We ran harmonic transition-state theory on optB88-vdW//rev-vdW-DF2 on the dissociation of adsorbed NH3 into adsorbed NH2 and H on Cl-precovered Rh(211) (5.6 Cl atoms per nm²) (A = 1.07 nm²) (remark: the same calculation in rev-vdW-DF2 missed its lab check on clean surfaces' barriers; the barrier may be too high, as the path starts above the reactants' lowest state; the layer rearranges into a higher form than its reference, and a lower one may exist) and found that its log10 of the forward rate constant in s⁻¹ (200 °C) is -3.6, its log10 of the forward rate constant in s⁻¹ (300 °C) is -0.7, its log10 of the forward rate constant in s⁻¹ (400 °C) is 1.3 and its log10 of the backward rate constant in s⁻¹ (300 °C, per site at unit coverages) is 4.6.